{"compound": "FeS", "system": "isolated sheet, +0.75% uniaxial strain in its plane, at right angles to a shortest lattice vector", "method": "DFT (LDA)", "DOS near EF (about ±0.2 eV) [states/eV per atom]": 0.482, "strain energy Es [meV/atom]": 0.139, "uniaxial stress (tension positive) [N/m]": 0.286}